r²SCAN+rVV10 predicts that a short-circuited Mo(110)/Hf0.5Zr0.5O2(001)/Mo(110) capacitor with a polar Pca2_1 film (8 cation planes thick, ordered alloy, bcc Mo strained to fit the film, abrupt single-domain model, polarization counted from cubic fluorite, polarized from bottom to top, with one O moved from the film's outermost layer into the electrode at the top interface, one per 79 Å², neutral cell, planes counted from the interface that the polarization points away from) (remark: not checked against measurements) has an average atoms-in-molecules (AIM) charge per cation in cation layer 7 of 2.66 e and an average atoms-in-molecules (AIM) charge per cation in cation layer 8 of 2.21 e. r²SCAN+rVV10 predicts that FE BaTiO3 (tetragonal, P4mm, (001) orientation) between the Rh-terminated faces of two RhAl(001) electrodes shorted together (monodomain ferroelectric of 17 cation planes with TiO2 terminations, CsCl-type RhAl epitaxially strained to it, atomically sharp interfaces, planes counted from the interface with negative bound polarization charge) (remark: not checked against measurements; the electrode is strained by up to 5.7%) has an average atoms-in-molecules (AIM) charge per cation in cation layer 7 of 2.30 e, an average atoms-in-molecules (AIM) charge per cation in cation layer 8 of 1.56 e, an average atoms-in-molecules (AIM) charge per cation in cation layer 9 of 2.29 e, an average atoms-in-molecules (AIM) charge per cation in cation layer 10 of 1.56 e, an average atoms-in-molecules (AIM) charge per cation in cation layer 11 of 2.29 e and an average atoms-in-molecules (AIM) charge per cation in cation layer 12 of 1.56 e. r²SCAN+rVV10 predicts that a P4mm BaTiO3(001) slab between two SrO-terminated SrRuO3(001) electrodes held at the same potential (abrupt interfaces, cubic perovskite SrRuO3 strained to match a single-domain, TiO2-terminated film of 17 cation planes, biaxial film strain -2.2%, planes numbered from the film face carrying negative bound charge) (remark: not checked against measurements) has an average atoms-in-molecules (AIM) charge per cation in cation layer 7 of 2.28 e, an average atoms-in-molecules (AIM) charge per cation in cation layer 8 of 1.56 e, an average atoms-in-molecules (AIM) charge per cation in cation layer 9 of 2.28 e, an average atoms-in-molecules (AIM) charge per cation in cation layer 10 of 1.56 e, an average atoms-in-molecules (AIM) charge per cation in cation layer 11 of 2.28 e and an average atoms-in-molecules (AIM) charge per cation in cation layer 12 of 1.56 e. r²SCAN+rVV10 predicts that a tetragonal P4mm PbTiO3(001) ferroelectric capacitor with Pt(001) electrodes under short-circuit boundary conditions (9 cation planes thick, ending in PbO, fcc Pt strained to fit the film, abrupt single-domain model, planes counted from the interface that the polarization points away from) (remark: not checked against measurements) has an average atoms-in-molecules (AIM) charge per cation in cation layer 7 of 1.43 e, an average atoms-in-molecules (AIM) charge per cation in cation layer 8 of 2.29 e and an average atoms-in-molecules (AIM) charge per cation in cation layer 9 of 1.18 e. r²SCAN+rVV10 predicts that a shorted metal-insulator-metal capacitor with MoSi2(110) electrodes and a wurtzite GaN(0001) dielectric (8 cation planes thick, tetragonal MoSi2 strained to fit the film, single domain, planes counted from the interface that the polarization points away from) (remark: not checked against measurements; the electrode is strained by up to 5.8%; an electrode reconstructed; an interface reacted) has an average atoms-in-molecules (AIM) charge per cation in cation layer 7 of 1.55 e and an average atoms-in-molecules (AIM) charge per cation in cation layer 8 of 1.15 e. r²SCAN+rVV10 gives a tetragonal P4mm BaTiO3(001) ferroelectric capacitor with Pd(001) electrodes under short-circuit boundary conditions (17 cation planes thick, ending in TiO2, fcc Pd strained to fit the film, abrupt single-domain model, planes counted from the interface that the polarization points away from) (remark: not checked against measurements) an average atoms-in-molecules (AIM) charge per cation in cation layer 7 of 2.30 e, an average atoms-in-molecules (AIM) charge per cation in cation layer 8 of 1.56 e, an average atoms-in-molecules (AIM) charge per cation in cation layer 9 of 2.30 e, an average atoms-in-molecules (AIM) charge per cation in cation layer 10 of 1.56 e, an average atoms-in-molecules (AIM) charge per cation in cation layer 11 of 2.30 e and an average atoms-in-molecules (AIM) charge per cation in cation layer 12 of 1.56 e. r²SCAN+rVV10 predicts that a shorted thin-film capacitor of wurtzite-structured Al0.67Sc0.33N(0001) with Ti-terminated TiN(111) as top and bottom electrodes (8 cation planes thick, ordered alloy with zigzag chains of the rarer cation, rock-salt TiN strained to fit the film, abrupt single-domain model, with 1/3 N removed for each outermost cation at its top interface, polarized away from the top interface, planes counted from the interface that the polarization points away from) (remark: not checked against measurements; the electrode is strained by up to 5.6%) has an average atoms-in-molecules (AIM) charge per cation in cation layer 7 of 2.22 e and an average atoms-in-molecules (AIM) charge per cation in cation layer 8 of 1.74 e. r²SCAN+rVV10 predicts that a wurtzite AlN(0001) film sandwiched between two W(110) electrodes under short-circuit boundary conditions (12 cation planes thick, bcc W strained to fit the film, abrupt single-domain model, planes counted from the interface that the polarization points away from) (remark: not checked against measurements) has an average atoms-in-molecules (AIM) charge per cation in cation layer 7 of 2.40 e, an average atoms-in-molecules (AIM) charge per cation in cation layer 8 of 2.40 e, an average atoms-in-molecules (AIM) charge per cation in cation layer 9 of 2.40 e, an average atoms-in-molecules (AIM) charge per cation in cation layer 10 of 2.40 e, an average atoms-in-molecules (AIM) charge per cation in cation layer 11 of 2.39 e and an average atoms-in-molecules (AIM) charge per cation in cation layer 12 of 2.20 e. r²SCAN+rVV10 predicts that a short-circuited W(110)/Hf0.5Zr0.5O2(001)/W(110) capacitor with a polar Pca2_1 film (8 cation planes thick, ordered alloy, bcc W strained to fit the film, abrupt single-domain model, polarization counted from cubic fluorite, with Ta in place of all the outermost cations and 1/2 O added for each outermost cation at its top interface, polarized toward the top interface, planes counted from the interface that the polarization points away from) (remark: not checked against measurements) has an average atoms-in-molecules (AIM) charge per cation in cation layer 7 of 2.66 e and an average atoms-in-molecules (AIM) charge per cation in cation layer 8 of 2.43 e. r²SCAN+rVV10 predicts that a tetragonal P4mm BaTiO3(001) ferroelectric capacitor with Cr(001) electrodes under short-circuit boundary conditions (17 cation planes thick, ending in BaO, bcc Cr strained to fit the film, abrupt single-domain model, polarity named as it started, planes counted from the interface that the polarization points away from) (remark: not checked against measurements; the film lost most of its polarization as it relaxed) has an average atoms-in-molecules (AIM) charge per cation in cation layer 7 of 1.56 e, an average atoms-in-molecules (AIM) charge per cation in cation layer 8 of 2.26 e, an average atoms-in-molecules (AIM) charge per cation in cation layer 9 of 1.55 e, an average atoms-in-molecules (AIM) charge per cation in cation layer 10 of 2.25 e, an average atoms-in-molecules (AIM) charge per cation in cation layer 11 of 1.55 e and an average atoms-in-molecules (AIM) charge per cation in cation layer 12 of 2.25 e. r²SCAN+rVV10 gives a shorted thin-film capacitor of wurtzite-structured Al0.75Sc0.25N(0001) with Ta-terminated TaN(111) as top and bottom electrodes (8-cation-layer monodomain film, minority cations ordered in zigzag chains, sharp interfaces, NaCl-type TaN electrodes strained to the film lattice, layer index increasing in the direction of the polarization) (remark: not checked against measurements; an electrode reconstructed) an average atoms-in-molecules (AIM) charge per cation in cation layer 7 of 2.26 e and an average atoms-in-molecules (AIM) charge per cation in cation layer 8 of 1.94 e. r²SCAN+rVV10 predicts that a shorted capacitor of wurtzite AlN (0001) between Al(111) electrodes (8 cation planes thick, fcc Al strained to fit the film, abrupt single-domain model, planes counted from the interface that the polarization points away from) (remark: not checked against measurements; an electrode reconstructed) has an average atoms-in-molecules (AIM) charge per cation in cation layer 7 of 2.40 e and an average atoms-in-molecules (AIM) charge per cation in cation layer 8 of 2.12 e. r²SCAN+rVV10 predicts that a wurtzite Al0.67Sc0.33N(0001) film sandwiched between two Pt(111) electrodes under short-circuit boundary conditions (8 cation planes thick, ordered alloy with zigzag chains of the rarer cation, fcc Pt strained to fit the film, single domain, with 1 N added for each outermost cation at its top interface, polarized toward the top interface, planes counted from the interface that the polarization points away from) (remark: not checked against measurements) has an average atoms-in-molecules (AIM) charge per cation in cation layer 7 of 2.23 e and an average atoms-in-molecules (AIM) charge per cation in cation layer 8 of 2.24 e. r²SCAN+rVV10 predicts that a shorted capacitor of polar (Pca21) ZrO2 (001) between B-ended ZrB2(0001) electrodes (8 cation planes thick, AlB2-type ZrB2 strained to fit the film, abrupt single-domain model, polarization counted from cubic fluorite, planes counted from the interface that the polarization points away from) (remark: not checked against measurements) has an average atoms-in-molecules (AIM) charge per cation in cation layer 7 of 2.67 e and an average atoms-in-molecules (AIM) charge per cation in cation layer 8 of 2.46 e. r²SCAN+rVV10 gives a tetragonal P4mm BaTiO3(001) ferroelectric capacitor with Al(001) electrodes under short-circuit boundary conditions (17 cation planes thick, ending in TiO2, fcc Al strained to fit the film, abrupt single-domain model, planes counted from the interface that the polarization points away from) (remark: not checked against measurements) an average atoms-in-molecules (AIM) charge per cation in cation layer 7 of 2.28 e, an average atoms-in-molecules (AIM) charge per cation in cation layer 8 of 1.56 e, an average atoms-in-molecules (AIM) charge per cation in cation layer 9 of 2.28 e, an average atoms-in-molecules (AIM) charge per cation in cation layer 10 of 1.56 e, an average atoms-in-molecules (AIM) charge per cation in cation layer 11 of 2.28 e and an average atoms-in-molecules (AIM) charge per cation in cation layer 12 of 1.56 e. r²SCAN+rVV10 predicts that an orthorhombic (Pca2_1) Hf0.5Zr0.5O2(001) ferroelectric capacitor with Ti-terminated TiN(111) electrodes at zero bias (8 cation planes thick, ordered alloy, rock-salt TiN strained to fit the film, abrupt single-domain model, polarization counted from cubic fluorite, polarized from bottom to top, with one O vacancy between cation planes 5 and 6 from the bottom, on a site that is fourfold in the bulk, one per 79 Å², neutral cell, planes counted from the interface that the polarization points away from) (remark: not checked against measurements; the film became distorted at an interface) has an average atoms-in-molecules (AIM) charge per cation in cation layer 7 of 2.53 e and an average atoms-in-molecules (AIM) charge per cation in cation layer 8 of 1.96 e. r²SCAN+rVV10 gives the TiB2(0001)/w-Al0.75Sc0.25N(0001)/TiB2(0001) junction in short circuit with Ti termination of both electrodes (8 cation planes thick, ordered alloy with zigzag chains of the rarer cation, AlB2-type TiB2 strained to fit the film, abrupt single-domain model, planes counted from the interface that the polarization points away from) (remark: not checked against measurements; the electrode is strained by up to 6.8%) an average atoms-in-molecules (AIM) charge per cation in cation layer 7 of 2.26 e and an average atoms-in-molecules (AIM) charge per cation in cation layer 8 of 1.51 e. r²SCAN+rVV10 gives a shorted capacitor of tetragonal (P4mm) PbTiO3 (001) between RuO2-ended SrRuO3(001) electrodes (9 cation planes thick, ending in PbO, cubic perovskite SrRuO3 strained to fit the film, abrupt single-domain model, planes counted from the interface that the polarization points away from) (remark: not checked against measurements) an average atoms-in-molecules (AIM) charge per cation in cation layer 7 of 1.44 e, an average atoms-in-molecules (AIM) charge per cation in cation layer 8 of 2.31 e and an average atoms-in-molecules (AIM) charge per cation in cation layer 9 of 1.45 e. r²SCAN+rVV10 predicts that a shorted capacitor of polar (Pca21) Hf0.5Zr0.5O2 (001) between Rh(001) electrodes (8 cation planes thick, ordered alloy, fcc Rh strained to fit the film, abrupt single-domain model, polarization counted from cubic fluorite, planes counted from the interface that the polarization points away from) (remark: not checked against measurements; the electrode is strained by up to 6.2%; an electrode reconstructed) has an average atoms-in-molecules (AIM) charge per cation in cation layer 7 of 2.67 e and an average atoms-in-molecules (AIM) charge per cation in cation layer 8 of 2.43 e. r²SCAN+rVV10 gives a shorted capacitor of polar (Pca21) ZrO2 (001) between W(110) electrodes (8 cation planes thick, bcc W strained to fit the film, abrupt single-domain model, polarization counted from cubic fluorite, planes counted from the interface that the polarization points away from) (remark: not checked against measurements) an average atoms-in-molecules (AIM) charge per cation in cation layer 7 of 2.67 e and an average atoms-in-molecules (AIM) charge per cation in cation layer 8 of 2.29 e. r²SCAN+rVV10 gives a wurtzite-phase Al0.67Sc0.33N (0001) layer between two grounded Zr (0001) contacts (8 cation planes thick, ordered alloy with zigzag chains of the rarer cation, hcp Zr strained to fit the film, single domain, planes counted from the interface that the polarization points away from) (remark: not checked against measurements; an interface reacted) an average atoms-in-molecules (AIM) charge per cation in cation layer 7 of 1.97 e and an average atoms-in-molecules (AIM) charge per cation in cation layer 8 of 1.06 e. r²SCAN+rVV10 predicts that an orthorhombic (Pca2_1) HfO2(001) ferroelectric capacitor with N-terminated NbN(111) electrodes at zero bias (abrupt-interface monodomain model, film of 8 cation planes numbered in the direction P points, NbN (rock salt) epitaxially strained to the film, P vs. cubic fluorite) (remark: not checked against measurements; an electrode reconstructed) has an average atoms-in-molecules (AIM) charge per cation in cation layer 7 of 2.65 e and an average atoms-in-molecules (AIM) charge per cation in cation layer 8 of 2.58 e.